Calculated properties

Pb3SnCo4Nb4 [P-43m, cubic] | rSCAN (remark: doubtful: it includes the strain energy of another functional's geometry) | energy of mixing from NbCoSn and NbCoPb in the F-43m structure: 0.708 meV/atom